First-principles data

crystal, space group, case, theory, result
GaAlAs2, P21/m, on the lattice of GaAlP2, WC, computed band gap 0.17 eV
orthorhombic Al₄InP₅, Imm2, -, r2SCAN, formation energy -0.67 eV per atom
MgV2S4O2, Cm, -, PET-OMAD-S (machine-learned potential), elastic Debye temperature 266.8 K
trigonal Nb₃Se₂Te₄, P3m1, -, rev-vdW-DF2, volume 26.7 Å³ per atom